Calculated properties

When hexagonal YHTe (P-6m2) is calculated with r2SCAN+rVV10, the calculated E_g is 1.9 eV.